[HSE06] ZrNbAlC [P6_3mc, No. 186]: enthalpy of formation = -0.74 eV per atom